Simulation summary

crystal	symmetry	case	method	remark	result
F/a-Al₂O₃ at 7.2 F atoms nm⁻²	-	O atom (bonded to H and C, and to Al of the surface) of intact adsorbed iPrOH, coverage 0.90 × 10¹⁴ cm⁻²	r2SCAN+rVV10	one small patch, and a learned potential made the glass; the surface is metastable, as it has a lower form	bond length d(O-H) 0.97 Å; bond length d(O-C) 1.49 Å; r(O_ads–Al_surf) 1.90 Å; z coordinate relative to the highest non-hydrogen atom of the slab without adsorbate 0.1 Å
amorphous SiO₂ with 4.1×10¹⁴ OH/cm²	-	reaction imidazole → N2C3H3* + H* (by N-H scission, opening one of the surface's Si-O bonds), 1.45 nm² slab cell, gas phase at 10 Pa	transition-state theory on r2SCAN+rVV10	this method missed its lab check on sticking probabilities; one patch of a glass that a learned potential made; the product can fall back, so it assumes a further step that takes 1 s; the slab has a lower form; with estimated vibrations	log10 of the net rate per site in s⁻¹ at 150 °C, ignoring competing reactions -15.1; log10 of the net rate per site in s⁻¹ at 250 °C, ignoring competing reactions -12.8; log10 of the net rate per site in s⁻¹ at 350 °C, ignoring competing reactions -13.0; log10 of the net rate per site in s⁻¹ at 450 °C, ignoring competing reactions -13.2
SiHN(CH3)2 adsorbed on Si-terminated ZrSi2(021) (axes c < a < b)	-	-	rev-vdW-DF2	this method missed its lab check	ΔEf [CH₄(g)/NH₃(g)/SiH₄(g)/H₂(g) reference] 0.51 eV
the reaction Mo(NH)Br3* → Mo(HBr)NBr2* on Mo/N-terminated β-Mo2N(001)	-	-	rev-vdW-DF2	this method puts whole depositions too far uphill; the program warned about an electronic state; a bond is so stretched that an adsorbate may be little more than its pieces	reaction energy with each species adsorbed separately 2.06 eV
rutile titanium dioxide	-	P incorporated on the O sublattice	HSE06	this charge state isn't settled	shortest P–Ti bond length, q = -1 2.32 Å; off-center displacement of P (charge state -1) 0.62 Å
pair of Mg and Hf atoms, each substituting for Al, at the 180° domain wall on the (11-20) plane of wurtzite AlN	-	one defect pair per 107 Å² of armchair inversion boundary, overall charge 0, nonpolar parent-cell positions (0.333, 0.667, 0) and (-0.333, 0.333, -0.5)	LDA on r2SCAN+rVV10 geometries	not checked against measurements	domain-wall binding energy of the defect (positive = bound) 0.039 eV; absolute difference in defect energy between the two domains 0.066 eV
dissociation of adsorbed C₂H₂ into 2 adsorbed CH on Ru(0001) at an O precoverage of 3.9 nm⁻²	-	in-plane cell area 1.02 nm²	optB88-vdW//rev-vdW-DF2	the same calculation in rev-vdW-DF2 missed its lab check on clean surfaces' barriers; any barrier to entering the layer is left out	transition-state energy relative to the gas-phase reactant -1.60 eV
HfO2	Pca21	interstitial Mg	r2SCAN	this charge state isn't settled	Q_Bader(Mg), q = -2 1.67 e